Computed values

crystal  theory  remark  result
P21/m HfTe3(001) on R-3m RbErO2(0001)  r2SCAN+rVV10  this method failed a lab check: work of separation  work of separation 0.43 J/m²
silver (001) on fluorite-type barium fluoride (111)  r2SCAN+rVV10 with HSE06 band edges  -  electron barrier 3.37 eV
film of crystalline TaAlN2 on a-ZrO2  r2SCAN with HSE06 band edges  a learned potential made the glass; doubtful  hole barrier 4.116 eV
tungsten monoboride (001) contact on lithium phosphate (100)  r2SCAN+rVV10 with HSE06 band edges  this method failed a lab check: a barrier's change between two metals on one substrate  electron barrier 3.34 eV; hole barrier 4.62 eV
nickel(II) sulfide (02-21)/potassium hexachlorostannate (110) junction  r2SCAN+rVV10  this method failed a lab check: work of separation  work of separation 0.23 J/m²
barium titanate/KNb0.5Ta0.5O3, pseudomorphic on SrTiO3(001)  a dielectric-dependent hybrid + SOC  -  hole barrier from the first layer into the second 0.490 eV; computed first layer's gap 3.203 eV; computed second layer's gap 3.378 eV
palladium (100)/scandium oxide (110) junction  r2SCAN+rVV10  -  shortest distance across 2.08 Å; interface dipole 1.46 eV
lanthanum bismuthide (100)/zinc monoarsenide (100) junction  r2SCAN+rVV10  -  shortest distance across 2.76 Å; interface dipole -1.04 eV
film of largely disordered Be3Sc on a-ZrO2, with 7 interfacial O atoms per nm²  DFT (r2SCAN)  a learned potential made the glass  work function of the parted electrode 3.301 eV
zirconium disilicide (010) contact on silica (001) [P4_12_12]  r2SCAN+rVV10 with HSE06 band edges  this method failed a lab check: a barrier's change between two metals on one substrate  electron barrier 3.10 eV; hole barrier 4.45 eV
ScSb on ZnTe(110)  r2SCAN with HSE06 band edges  this method failed its lab check  electron barrier 0.34 eV; hole barrier 1.62 eV
SRO (010)/gallium phosphide (100) junction  r2SCAN+rVV10  -  shortest distance across 1.84 Å; interface dipole 0.71 eV